[r2SCAN] RuAlSr4O8 (#65): average QTAIM charge of Sr = 1.59 e, average QTAIM charge of Al = 2.59 e, average QTAIM charge of Ru = 2.07 e, average QTAIM charge of O = -1.38 e
[r2SCAN+rVV10] MgRb3I5 (#140): average QTAIM charge of Rb = 0.84 e, average QTAIM charge of Mg = 1.65 e, average QTAIM charge of I = -0.83 e
[r2SCAN+rVV10] Pb2LiBr6 (#58): average QTAIM charge of Li = 0.91 e, average QTAIM charge of Pb = 1.24 e, average QTAIM charge of Br = -0.57 e
[r2SCAN+rVV10] Y3La2CaTe6 (#12): average QTAIM charge of Ca = 1.43 e, average QTAIM charge of La = 1.42 e, average QTAIM charge of Y = 1.68 e, average QTAIM charge of Te = -1.55 e